First-principles data

| Compound | Space group | Case | Method | Remark | Result |
|---|---|---|---|---|---|
| H2MnP2O7 | C2/c | Si substituting for P, 1 in 8 | DFT-PBEsol | - | substitution energy E_sub -1.3 eV |
| MoPt3 | Pmmm, #47 | (110) surface plane, 4.5-Å-thick slab | DFT-r2SCAN | - | average nearest-neighbour interatomic distance 2.627 Å; distance between the top and bottom atomic planes of the slab 2.283 Å; minimum distance between any two atoms 2.500 Å |
| CrIr2Pd | R-3m, #166 | (11-20) surface plane, 4.0-Å-thick slab | DFT-HSE06 | doubtful: it includes the strain energy of another functional's geometry | specific surface energy 2.5 J/m² |
| BaMgS2O8 | R-3, #148 | - | DFT-r2SCAN | - | orientationally averaged effective hole mass (harmonic average) 2.815 m₀; shear modulus (VRH average) 38.49 GPa; isotropic Young's modulus in the Voigt–Reuss–Hill (VRH) scheme 94.98 GPa; elastic modulus C11 127.1 GPa; elastic modulus C12 30.93 GPa; elastic modulus C13 41.02 GPa |
| LaAg2Al2 | Cmme, #67 | silver-site gold (4-fold site), 1/12 substitution | DFT-r2SCAN | - | substitution energy E_sub -1.0 eV |
| Ca2RuIrSn4 | Amm2, #38 | iridium-site copper, 1/4 substitution | r²SCAN+rVV10 | doubtful: it includes the strain energy of another functional's geometry | substitution energy E_sub 0.9 eV |
| YRu2CP | C2/c, #15 | - | DFT-HSE06 | - | density of electronic states g(E) within roughly 0.4 eV on either side of the Fermi level 0.268 states/eV per atom |
| Cs2SnBrI3 | Immm | (100) surface, 14.4 Å film | HISS | - | ionisation energy 5.1 eV |